mTASK gives trigonal Mo2SSeTe2 in P3m1 (remark: doubtful: the gap is so narrow that the bands may be crossed or inverted) a calculated E$_g$^dir of 0.122 eV.
PET-OMat-S (machine-learned potential) predicts that LuPd$_2$Ag in P4/mmm has a c$_{44}$ of 60.66 GPa, a Poisson's ratio (Voigt–Reuss–Hill average) of 0.318, a v$_L$ (polycrystal) of 3.939 km/s, a transverse sound velocity v$_t$ of the polycrystalline aggregate of 2.034 km/s and an elastic Debye temperature θ$_D$ of 260.8 K.
GGA-PBEsol gives PbGe$_3$O$_8$ in P2/m a compression modulus of 192 GPa.
MACE-MPA-0 (machine-learned potential) gives Al$_4$N$_3$P in P3m1 (under 12 GPa pressure) a lowest q = 0 optical phonon frequency ν$_{opt}$ (minus sign if imaginary) of 86.44 cm⁻¹.
SCAN gives CdGaAsS in R3m a calculated electronic band gap of 0.9 eV.
r²SCAN+SOC predicts that Ta$_2$Ge in I4/mmm (same cell size and shape as Ta$_2$Sn) has a density of states within about 0.2 eV of the Fermi energy of 0.412 states/eV per atom and an average v$_F$ of 5.319 10⁵ m/s.
TASK gives CdMg$_2$SeTe$_2$ in I$\bar{4}$m2 a conduction-band effective mass of 0.22 mₑ.
r²SCAN+D3(BJ) gives PdPbS$_4$ in C2/m an average distance from the Pb site to its 6 nearest neighbors of 2.662 Å.